At the vdW-DF2 level, CaZnO$_2$ (space group Pmmn) (under biaxial strain of -2.4% in the (001) plane) shows a hole effective mass (harmonic mean over directions) of 0.899 m0.
At the MACE-MPA-0 (machine-learned potential) level, TlYbBr3 (space group Pm-3m) shows a volume per atom of 37 A^3/atom.
At the HSE06+D3(BJ) level, H2TeNF5 (space group #4) shows a calculated VBM–CBM gap of 4.5 eV.
According to PET-OMAD-S (machine-learned potential), Ru5InAl4 (space group P4/mmm) (remark: without LO-TO splitting) has a top zone-centre optical mode of 343 cm-1.
According to HSE06 hybrid DFT, Pb$_3$H$_4$Br$_2$ (space group P-3m1) has a theoretical density of 6.385 g cm⁻³, a mean nearest-neighbour (NN) spacing of 2.588 Å, a cell length a of 4.137 Å, a c-axis length of 13.78 Å and a mean distance between the hydrogen site and the 4 closest atoms of 2.498 Å.
According to r²SCAN-L, Nb$_2$Au$_3$ (space group I4/mmm) has a volume per atom of 18 A^3/atom.
According to DFT (PBEsol), FePd2Ni (space group P2/m) (at 12 GPa) has a cell length a of 4.429 Å, a unit-cell edge length b of 2.629 Å, a c-axis length of 4.538 Å, a theoretical density of 10.96 g cm⁻³, a mean nearest-neighbour (NN) spacing of 2.566 Å and a smallest first-neighbour distance of palladium of 2.566 Å.
According to HISS, Ti$_4$CoCu$_8$Al$_3$ (space group P4/mmm) (under biaxial strain of -1.6% in the (001) plane) (remark: doubtful: the cells may be in different spin or electronic states, so their differences needn't come from the stated change) has a net magnetic moment μ of 0.4 Bohr magnetons per atom.
According to r2SCAN meta-GGA, AlWTiHf$_2$N$_5$ (space group Imm2) (under uniaxial strain of +2% in the [010] direction, other dimensions fixed) has a mean nearest-neighbour (NN) spacing of 2.122 Å, a smallest first-neighbour distance of hafnium of 2.147 Å and a largest Hf–ligand distance in the first coordination shell of 2.307 Å.
At the DFT (PBEsol) level, h-ZrRuP (space group P-62m) (+1% biaxial strain in the (11-20) plane, other dimensions held) shows an E$_{strain}$ of 4.655 meV per atom and a mean in-plane stress σ$_∥$ (positive = tensile) of 4.987 GPa.
According to rVV10, Ta5Au (space group C2/m) has a calculated VBM–CBM gap of 0.0 eV.
At the PET-OMAD-S (machine-learned potential) level, CdZn$_4$S$_2$Se$_3$ (space group Imm2) shows a volume per atom of 22 A^3/atom.